When ordered Cs₁.₅K₀.₅WS₄(010) surface in Pbcn, No. 60 (against: water) is calculated with band alignment (HSE06, as a correction to r2SCAN+rVV10), the margin for making hydrogen at pH 7 by HSE06 is 1.55 eV, the margin for making oxygen at pH 7 by HSE06 is 0.14 eV and the limiting margin for splitting neutral water by HSE06 is 0.14 eV.
When Ba3Ge2S2 in P2/c is calculated with hybrid DFT (HSE06), the calculated band gap is 0.5 eV.
When CsNb₄Sb₄Si₄ in Cmmm, No. 65 is calculated with r2SCAN+rVV10, the shear modulus is 24 GPa and the Young's modulus is 62 GPa.
When CsPd₃PtTe₂ in Amm2, No. 38 is calculated with DFT (r2SCAN), the formation energy is -0.5 eV/atom.
We ran DFT (r2SCAN) on a V_{Ga}⁰ center in ordered RhGa₀.₅Al₀.₅ in Fm3̄m, No. 225 (Ga-rich) and found that its formation energy is 1.1 eV.
We ran hybrid DFT (HSE06) on HfO₈Sn₃ in Pmn2₁, No. 31 and found that its calculated band gap is 3.2 eV.
When BiO₆SbSr(112̄2) surface in P312, No. 149 is calculated with DFT (r2SCAN), the surface energy is 1.0 J/m2.
When CaY8MgSi6O26 in P3 is calculated with DFT (r2SCAN), the magnetic moment is 0.0 μB/atom.
When GeSi17C18 in Pm is calculated with HSE06+D3, the calculated band gap with spin-orbit coupling is 3.11 eV.
We ran DFT (r2SCAN) on CuGa₃Ir(022̄1) surface in P3m1, No. 156 and found that its surface energy is 1.2 J/m2.
When As₆GaIn₅Te₆Zn₆(32̄3) surface in P1, No. 1 is calculated with r2SCAN+rVV10, the surface energy is 0.6 J/m2.
We ran hybrid DFT (HSE06) on MoO₁₂ReSr₂TcTl in C2/c, No. 15 and found that its calculated band gap is 1.8 eV.
We ran r2SCAN+rVV10 on GdIn₁₅Se₁₆Te₈ in Cm, No. 8 and found that its formation energy is -0.6 eV/atom.
We ran the study of a defect in HSE06 (with r2SCAN+rVV10's lattice and size correction) on interstitial H in AgCu2TaTe4 in P-42m and found that its defect's donor level by HSE06, below the conduction-band bottom is 1.42 eV, its defect's acceptor level by HSE06, above the valence-band top is 0.72 eV, its defect's deepest level by HSE06, from the nearer band edge is 0.72 eV and its formation energy of interstitial H⁺ at the valence-band top, from H2 gas, by HSE06 is 1.74 eV.
We ran r2SCAN+rVV10 on ordered In₀.₅Al₀.₅Se(110) surface in I4/mcm, No. 140 and found that its surface energy is 0.3 J/m2.
We ran DFT (r2SCAN) on Be₂Li₆O₅ in P1̄, No. 2 and found that its density is 2.10 g/cm³ and its cohesive energy is 4.67 eV/atom.
We ran hybrid DFT (HSE06) on FNa₃O₁₂Sb₂Te₂ in Cm, No. 8 and found that its calculated band gap is 2.5 eV.
When BaIO₆RbZn in F4̄3m, No. 216 is calculated with DD-r2SCANH with spin-orbit coupling, the calculated band gap is 2.5 eV.
When N₇RbSc₃Ti₃ in R3m, No. 160 is calculated with DFT (r2SCAN), the bulk modulus is 191 GPa.
We ran rev-vdW-DF2 on Br₈Cl₇Ga₈Sb in C2, No. 5 and found that its formation energy is -0.8 eV/atom.
We ran DFT (r2SCAN) on BeSe₂Zn(120) surface in Pmc2₁, No. 26 and found that its surface energy is 0.4 J/m2.
We ran DFT (r2SCAN) on InO₃Ta in Pm3̄m, No. 221 and found that its shear modulus is 103 GPa and its Young's modulus is 264 GPa.
When ordered Rb₀.₅Na₀.₃₇₅Li₀.₁₂₅CaI₃ in Cm, No. 8 is calculated with r2SCAN+rVV10, the volume is 43 Å³/atom.
When CaPb2O2Br2 in Pnma is calculated with r2SCAN+rVV10, the density is 5.68 g/cm³, the energy above competing phases is 83 meV/atom and the cohesive energy is 4.16 eV/atom.
We ran r2SCAN+rVV10 on ClLaS in R3̄m, No. 166 and found that its formation energy is -2.6 eV/atom.
We ran HSE06+D3 on F₃Pb in P3̄1c, No. 163 and found that its formation energy is -2.0 eV/atom.
When Fe₃Mn₃Ni₂Zr₄ in P6̄m2, No. 187 is calculated with DFT (r2SCAN), the bulk modulus is 118 GPa.
When NaLa5S8 in I-4 is calculated with r2SCAN+rVV10, the formation energy is -2.4 eV/atom.
When Ga₂S₃ in I4̄2d, No. 122 is calculated with the Wannier-Mott model (on r2SCAN's masses and permittivity) (remark: by the Wannier-Mott model), the calculated binding energy of the exciton that the optical gap counts is 0.08 eV.
When a neutral Ag vacancy in Ba4Ag2As2SeS in P-3m1 (Ag-rich) is calculated with r2SCAN+rVV10, the formation energy is 0.5 eV.
We ran hybrid DFT (HSE06) on BiMg₂O₆Y in R3, No. 146 and found that its calculated least direct gap is 3.52 eV.
When V6CN in P-1 is calculated with DFT (PBEsol), the volume is 11 Å³/atom.